Computed values

We ran HSE06 on the point defect $\mathrm{Hf_{Y}}$ in CaC2-type yttrium dicarbide (1 in 8) and found that its substitution energy is 1.15 eV.
We ran HSE06 on the point defect $\mathrm{Au_{Al}}$ in silver aluminate (space group P6$_{3}$/mmc, No. 194) (1 in 8) and found that its substitution energy is 10.97 eV.
When the point defect $\mathrm{Au_{Ni}}$ in Mn$_{2}$Rh$_{9}$Ni (space group P4/mmm, No. 123) (1 in 4) is calculated with PBEsol (remark: doubtful), the substitution energy is 0.57 eV.
When Li substituting for Ge in rutile GeO2 (space group P42/mnm) (1 in 8) is calculated with r²SCAN+D3(BJ), the substitution energy is 6.35 eV.
When the point defect $\mathrm{Bi_{Zn}}$ in ZnInGeAs$_{3}$ (space group Cm, No. 8) (1 in 6) is calculated with optB88-vdW (remark: doubtful: it includes the strain energy of another functional's geometry), the substitution energy is 1.80 eV.
We ran N12 on the point defect $\mathrm{S_{B}}$ in CeCo4B4-type YRh$_{4}$B$_{4}$ (1 in 16) (remark: doubtful: it includes the strain energy of another functional's geometry) and found that its substitution energy is 1.13 eV.
When the point defect $\mathrm{Al_{Sn}}$ in La$_{4}$Ag$_{3}$Sn (space group I4/mmm, No. 139) (1 in 4) is calculated with PBEsol, the substitution energy is 1.07 eV.
We ran r²SCAN+D3(BJ)-ATM on the point defect $\mathrm{Sb_{Nb}}$ in Na$_{2}$NbF$_{6}$ (space group P4$_{2}$/mnm, No. 136) (1 in 4) and found that its substitution energy is 2.60 eV.
When the point defect $\mathrm{Sn_{Si}}$ in LaMn$_{2}$BSi$_{2}$ (space group P4/mmm, No. 123) (1 in 8) is calculated with r²SCAN+rVV10 (remark: doubtful), the substitution energy is 0.48 eV.
When the point defect $\mathrm{Te_{Sb}}$ in Sr$_{2}$ZnSb$_{2}$ (space group Ibam, No. 72) (1 in 12) is calculated with N12 (remark: doubtful: it includes the strain energy of another functional's geometry), the substitution energy is -0.63 eV.
We ran r²SCAN+SOC on V substituting for Hf (6-fold site) in Hf3Co4Ge2Si2 (space group C2/m) (1 in 9) (remark: doubtful: it includes the strain energy of another functional's geometry) and found that its substitution energy is 1.67 eV.
We ran r2SCAN on the point defect $\mathrm{Mn_{W}}$ in tungsten diarsenide (space group C2/m, No. 12) (1 in 12) and found that its substitution energy is -0.28 eV.
When Nb substituting for Cr in V7Cr (space group I4/mmm) (1 in 4) is calculated with LDA (remark: doubtful: it includes the strain energy of another functional's geometry), the substitution energy is 0.48 eV.
We ran MACE-MPA-0 (machine-learned potential) on the point defect $\mathrm{Ga_{Sn}}$ in CaSnF$_{6}$ (space group Fm-3m, No. 225) (1 in 4) and found that its substitution energy is 2.29 eV.
We ran r2SCAN on the point defect $\mathrm{Cd_{Si}}$ in Fe$_{5}$B$_{2}$Si (space group I4/mcm, No. 140) (1 in 4) and found that its substitution energy is 3.40 eV.
We ran PET-OMat-S (machine-learned potential) on the point defect $\mathrm{Ge_{Ga}}$ in InGa$_{2}$AlP$_{4}$ (space group P-42m, No. 111) (1 in 8) and found that its substitution energy is 1.05 eV.
We ran LDA on the point defect $\mathrm{Cd_{Al}}$ (next to 1 Al) in Ca$_{5}$Al$_{4}$ (space group C2/m, No. 12) (1 in 16) and found that its substitution energy is -0.22 eV.
When the point defect $\mathrm{Pt_{Pd}}$ (site 4 of 4) in Y$_{2}$ZrPd$_{9}$ (space group P4/mmm, No. 123) (1 in 18) is calculated with rev-vdW-DF2 (remark: doubtful: it includes the strain energy of another functional's geometry), the substitution energy is -0.30 eV.
When the point defect $\mathrm{Sb_{Fe}}$ (next to 8 Fe) in Fe$_{11}$Si$_{5}$ (space group Pm-3m, No. 221) (1 in 22) is calculated with r2SCAN (remark: doubtful: it includes the strain energy of another functional's geometry), the substitution energy is 2.56 eV.
When Sb substituting for W (next to 6 Se) in W3MoSe3Te5 (space group P3m1) (1 in 9) is calculated with rVV10, the substitution energy is 2.36 eV.
We ran HSE06 on the point defect $\mathrm{Hf_{Ti}}$ in L12 TiIr$_{3}$ (1 in 8) and found that its substitution energy is -0.12 eV.
We ran r2SCAN on Zn substituting for Fe in FePdNi2N (space group P4/mmm) (1 in 6) and found that its substitution energy is 0.16 eV.
We ran vdW-DF3-opt2 on the point defect $\mathrm{C_{N}}$ in Ta$_{3}$Zn$_{2}$N (space group P4$_{1}$32, No. 213) (1 in 4) and found that its substitution energy is 1.61 eV.
We ran PET-OMat-S+D3(BJ) (machine-learned potential) on the point defect $\mathrm{Hf_{Sn}}$ in ZrSnS$_{2}$Se$_{2}$ (space group P-3m1, No. 164) (1 in 4) and found that its substitution energy is -2.97 eV.
When the point defect $\mathrm{Ag_{Pt}}$ (next to 8 Nb and 4 Pt) in Nb$_{2}$Pt$_{3}$ (space group C2/m, No. 12) (1 in 21) is calculated with SevenNet-0 (machine-learned potential), the substitution energy is 1.79 eV.
When the point defect $\mathrm{S_{O}}$ (site 4 of 5) in alpha-strontium metasilicate (space group C2/c, No. 15) (1 in 18) is calculated with PBEsol, the substitution energy is 3.27 eV.
When the point defect $\mathrm{W_{V}}$ in Sc$_{2}$VNi$_{9}$ (space group P4/mmm, No. 123) (1 in 4) is calculated with r2SCAN, the substitution energy is 0.49 eV.
We ran mBEEF on the point defect $\mathrm{Ga_{Ge}}$ in Ti$_{2}$GeO$_{6}$ (space group C2/c, No. 15) (1 in 4) (remark: doubtful: it includes the strain energy of another functional's geometry) and found that its substitution energy is 2.29 eV.
We ran vdW-DF3-opt1 on Ge substituting for C (next to 4 Si) in Ti2Si3C5 (space group Imm2) (1 in 25) and found that its substitution energy is 2.30 eV.
When Mo substituting for Nb in PdNb2S6 (space group C2/m) (1 in 6) is calculated with rVV10, the substitution energy is 1.54 eV.
We ran HSE06 on the point defect $\mathrm{Au_{Cu}}$ in CoCu$_{2}$Al$_{4}$ (space group C2/m, No. 12) (1 in 10) and found that its substitution energy is -0.37 eV.
We ran PBEsol on the point defect $\mathrm{Ni_{Rh}}$ in La$_{6}$RhCo (space group R-3, No. 148) (1 in 4) and found that its substitution energy is 1.01 eV.